First-principles data

Task: estimate the r2SCAN result for the (001) surface of Pd5BiSe2 in I4/mmm.
Answer: surface energy 0.08 J/m²

Q: What does r²SCAN+rVV10 give for an alpha-LiFeO2-type LiInO2(001) slab?
A: The surface energy is 1.13 J/m².

Q: What does r2SCAN give for a BaSr3O4(210) slab in Pm-3m?
A: The surface energy is 0.80 J/m².

Q: What does r2SCAN give for a Ca3PdSi3(20-1) slab in C2/m?
A: The surface energy is 0.65 J/m².

Task: estimate the r2SCAN result for the (170) surface of ScNiAl2 in Cmcm (no spin).
Answer: surface energy 1.75 J/m²

Task: estimate the r2SCAN result for a Sc4ZrN5(001) slab in I4/m.
Answer: surface energy 1.44 J/m²

Q: What does r2SCAN give for a ScNi(211) slab in Pm-3m (ISPIN = 1)?
A: The surface energy is 1.61 J/m².

Q: What does r2SCAN give for a Fe13Ge2(201) slab in C2/m?
A: The surface energy is 2.28 J/m².

Task: estimate the r2SCAN result for a Ti8C5(01-12) slab in R-3m.
Answer: surface energy 2.08 J/m²

Task: estimate the r2SCAN result for a La2GeS(101) slab in I41/amd.
Answer: surface energy 0.87 J/m²

Q: What does r²SCAN+rVV10 give for a Ti3O3N2(100) slab in Cmcm?
A: The surface energy is 1.25 J/m².

Q: What does r2SCAN give for the (110) surface of Ba3IrO6 in C2/m (remark: perhaps lowered by a distortion)?
A: The surface energy is 0.80 J/m².

Q: What does r²SCAN+rVV10 give for a hexagonal CdTe(11-20) slab?
A: The surface energy is 0.34 J/m².

Task: estimate the r2SCAN result for the (10-11) surface of Zr5Al3C in P63/mcm.
Answer: surface energy 1.96 J/m²

Task: estimate the r2SCAN result for a Sr2Au5Zn5(112) slab in Cmmm.
Answer: surface energy 0.90 J/m²

Q: What does r²SCAN+rVV10 give for a Cs3SbS3(201) slab in P213 (remark: perhaps lowered by a distortion)?
A: The surface energy is 0.29 J/m².